Computed values

ωB97M-V//ωB97X-D3(BJ) gives the gas-phase dissociation FeO(OH)2 → FeO(OH) + OH (remark: not checked against measurements; the double hybrid and the other functionals disagree; a ground state's spin is unsure) a bond dissociation energy at 0 K of 2.79 eV.
PBE0-D3(BJ)//ωB97X-D3(BJ) gives Ga(NCO)$_{3}$(g) dissociating to Ga(NCO)$_{2}$(g) and NCO(g) (remark: not checked against measurements) a bond dissociation energy at 0 K of 4.13 eV.
B2GP-PLYP-D3(BJ)//ωB97X-D3(BJ) predicts that the gas-phase dissociation MoO(Me-amd) → MoO + Me-amd (Me-amd: N,N'-dimethylacetamidinato) (remark: not checked against measurements) has a bond dissociation energy at 0 K of 4.84 eV.
B2GP-PLYP-D3(BJ)//ωB97X-D3(BJ) predicts that the gas-phase dissociation SiF(NHMe) → SiF + NHMe (remark: not checked against measurements) has a bond dissociation energy at 0 K of 4.38 eV.
ωB97M-V//ωB97X-D3(BJ) gives the dissociation of SiCl$_{2}$Br$_{2}$ into SiClBr$_{2}$ and Cl in the gas phase (remark: not checked against measurements) a bond dissociation energy at 0 K of 4.62 eV.
CCSD(T)//ωB97X-D3(BJ) predicts that the gas-phase dissociation YCl3(CO) → YCl2(CO) + Cl (remark: not checked against measurements) has a bond dissociation energy at 0 K of 5.24 eV.
r²SCAN-D4//ωB97X-D3(BJ) gives SnCl$_{3}$(OCH$_{2}$CF$_{3}$)(g) dissociating to SnCl$_{3}$(g) and OCH$_{2}$CF$_{3}$(g) (remark: not checked against measurements) a bond dissociation energy at 0 K of 2.90 eV.
PBE0-D3(BJ)//ωB97X-D3(BJ) gives the dissociation of HfBr$_{4}$ into HfBr$_{3}$ and Br in the gas phase (remark: not checked against measurements) a bond dissociation energy at 0 K of 4.51 eV.
ωB97M-V//ωB97X-D3(BJ) gives the gas-phase dissociation CoCp(PH3) → Co(PH3) + Cp (remark: not checked against measurements; a ground state's spin is unsure) a bond dissociation energy at 0 K of 3.96 eV.
PBE0-D3(BJ)//ωB97X-D3(BJ) gives the dissociation of TiOF into TiO and F in the gas phase (remark: not checked against measurements) a bond dissociation energy at 0 K of 5.68 eV.
PBE0-D3(BJ)//ωB97X-D3(BJ) gives the dissociation of ZrOI into ZrI and O in the gas phase (remark: not checked against measurements; a ground state's spin is unsure) a bond dissociation energy at 0 K of 7.63 eV.
r²SCAN-D4//ωB97X-D3(BJ) gives the gas-phase dissociation Ir(iPr-amd)(CO) → Ir(CO) + iPr-amd (iPr-amd: N,N'-diisopropylacetamidinato) (remark: not checked against measurements) a bond dissociation energy at 0 K of 3.64 eV.
r²SCAN-D4//ωB97X-D3(BJ) gives the gas-phase dissociation Zn(OH) → Zn + OH (remark: not checked against measurements) a bond dissociation energy at 0 K of 1.93 eV.
ωB97M-V//ωB97X-D3(BJ) gives the dissociation of gaseous BiH into Bi and H atoms (remark: not checked against measurements) a bond dissociation energy at 0 K of 2.24 eV.
PBE0-D3(BJ)//ωB97X-D3(BJ) predicts that the gas-phase dissociation SbS2 → SbS + S (remark: not checked against measurements) has a bond dissociation energy at 0 K of 2.57 eV.
PBE0-D3(BJ)//ωB97X-D3(BJ) gives the gas-phase dissociation PbI2 → PbI + I (remark: not checked against measurements) a bond dissociation energy at 0 K of 2.36 eV.